DFT results

## Ag<sub>2</sub>ScMgF<sub>7</sub> in Imm2, substitutional O on the F site (site 1 of 6), 1 in 28
r2SCAN results
net spin moment of the cell: 1 μB
largest spin moment on one atom: 0.463 μB

## CsRbS2 in Imm2, neutral Rb vacancy, 32-atom cell
LDA results
remark: doubtful
net spin moment of the cell: 0.000 μB
largest spin moment on one atom: 0.000 μB

## Ruddlesden-Popper Al<sub>2</sub>Sm<sub>2</sub>SrO<sub>7</sub>, neutral O vacancy (site 1 of 3), 48-atom cell
PBEsol results
net spin moment of the cell: 42 μB
largest spin moment on one atom: 5.110 μB

## MgCd4S5 in Cm, P substituting for S (site 2 of 5), 1 in 15
GAM results
remark: doubtful
net spin moment of the cell: 1 μB

## perovskite TiYO<sub>3</sub> in Pnma, substitutional Gd on the Y site, 1 in 8
HSE06 results
net spin moment of the cell: 15 μB
largest spin moment on one atom: 6.948 μB

## α-AgGaO2 in R-3m, V substituting for Ag, 1 in 7
PBEsol results
net spin moment of the cell: 2.074 μB

## wolframite-type MoMgO<sub>4</sub> in P2/c, substitutional Hf on the Mg site, 1 in 4
r²SCAN+D3(BJ) results
net spin moment of the cell: 2 μB
largest spin moment on one atom: 0.520 μB

## InNa<sub>3</sub>Cl<sub>6</sub> in R-3, neutral Cl vacancy, 30-atom cell
PBEsol results
net spin moment of the cell: 1 μB
largest spin moment on one atom: 0.338 μB